Calculated properties

* tetragonal Ca$_2$NiLi$_3$Ga$_4$ (P$\bar{4}$m2, tetragonal): rVV10 density of states N(E) averaged over approximately E$_F$ ± 0.2 eV 0.576 states/eV per atom